DFT-HSE06 gives Mg2Y3 in P4/mmm a computed band gap of 0.00 eV.